DFT results

formula & space group & case & theory & remark & M$_{tot}$ per cell [μB] & maximum local spin moment [μB] \\
\hline
Al$_{4}$PAsSb$_{2}$ & R3m, rhombohedral & neutral Va$_\text{Al}$ (next to 1 As and 3 Sb), 32-atom supercell & PBE+D3 & doubtful & 0.099 & 0.037 \\
wolframite-type ZnWO$_{4}$ & - & neutral W$_\text{Zn}$, 24-atom supercell & DFT-PBEsol & doubtful: the moment doesn't fit the electron count, so bands are partly filled on this k-mesh & 1.624 & 0.748 \\
InGa$_{3}$As$_{2}$Sb$_{2}$ & P3m1, trigonal & neutral Va$_\text{As}$ (next to 4 Ga), +1.6% biaxial strain in the (0001) plane, 32-atom supercell & DFT (LDA) & doubtful & 0.000 & 0.000 \\
BeCd$_{3}$S$_{2}$Se$_{2}$ & P3m1, trigonal & neutral Va$_\text{Cd}$ (next to 4 Se), 32-atom supercell & PBEsol+D3(BJ) & doubtful: the moment doesn't fit the electron count, so bands are partly filled on this k-mesh & 1.143 & 0.224 \\